First-principles data

According to DFT-r2SCAN, Ge2Si (C2/m) has a mean atomic volume of 21.9 Å³/atom.